crystal; space group; case; method; result
ZnIrAsO₆; P3̄1c; Ir-193 Mossbauer data; r2SCAN; chemical isomer shift of Ir relative to iridium metal -0.13 mm/s
Tl₂NdPmSe₄; P2/m; -; r2SCAN+rVV10; mean atomic volume 30.2 Å3/atom
Tl₃V₂Br₉; P6₃/mmc; -; r2SCAN+U+rVV10; "mean atoms-in-molecules (AIM) basin volume for Tl 32.0 Å3; mean atoms-in-molecules (AIM) basin volume for V 10.1 Å3; mean atoms-in-molecules (AIM) basin volume for Br 33.0 Å3"
CsBa₂Mn₂F₁₁; I4/mmm; -; r2SCAN+U; electron effective mass in the ab plane 5.2 m_0
Y₃ScCSb₂; Immm; -; r2SCAN; "L* 63; redness (a*) 0.00; CIE b* -8; metric chroma C*ab 8"
SrCa(CO3)2; Pmc21; -; r2SCAN shifted to the HSE06 gap; "RI at 589 nm (along a) 1.70; n (E ∥ b, λ = 589 nm) 1.69; refractive index nc at 589 nm 1.57"
Y₂AuGe; P2₁/m; -; r2SCAN; "Re(ε) at 633 nm 2.7; absorptive part ε2 of the complex permittivity for 633 nm light 17"
CoIrSi; Pnma; -; r2SCAN; mean atomic volume 12.2 Å3/atom
C12H11Br2HgN3O2; P-1; -; r2SCAN+rVV10; energy spacing of the two uppermost valence bands 0.02 eV
C₁₂H₁₅ClN₂O₅; P1̄; -; r2SCAN+rVV10; "nearest-neighbour bond length d(H–O) 0.97 Å; nearest-neighbour bond length d(H–N) 1.01 Å; nearest-neighbour bond length d(C–H) 1.08 Å; nearest-neighbour bond length d(C–O) 1.26 Å; nearest-neighbour bond length d(C–N) 1.33 Å; nearest-neighbour C–C distance 1.36 Å"
Sr₂GaRuO₆; Fm3̄m; Ru-99 Mossbauer data; r2SCAN; "chemical isomer shift of Ru relative to ruthenium metal 0.03 mm/s; e²qQ for Ru -0.01 mm/s; electric field gradient Vzz at Ru -0.145 ×10²¹ V/m²; EFG asymmetry (Ru) 0.00"
SrPt₅P₂; Immm; -; r2SCAN; density of states at the Fermi level with spin-orbit coupling 0.56 per eV per atom
TiOF; P2/m; -; r2SCAN+U; "mean atoms-in-molecules (AIM) basin volume for Ti 7.9 Å3; mean atoms-in-molecules (AIM) basin volume for O 12.8 Å3; mean atoms-in-molecules (AIM) basin volume for F 12.7 Å3"
Pb₄SBr₆; Cm; -; r2SCAN+rVV10; "nearest-neighbour bond length d(Pb–S) 2.69 Å; nearest-neighbour bond length d(Pb–Br) 3.00 Å"
Ca₄GaSb; Pnma; -; r2SCAN; "effective mass of electrons along the crystallographic b axis 0.13 m_0; effective mass of electrons along the crystallographic c axis 0.54 m_0; electron effective mass me* along the a direction 0.70 m_0"
Ti₅Co₄Au; P4/mmm; -; r2SCAN; "bare conduction-electron plasma energy Ep 3.67 eV; smallest principal value of unscreened ħω_p 2.81 eV; lowest plasmon frequency 14.88 eV; absorptance averaged over the solar spectrum in the opaque limit 46 %; VLT (10 nm film) 25 %; spectral width of the indefinite-permittivity range 0.00 eV"